DFT results

According to RPBE on r2SCAN geometries, Sn substituting for N (SnN) in hexagonal Ti2AlN (P63/mmc) (remark: not checked against measurements) has a solution energy (against bulk Sn and N2) of 9.32 eV.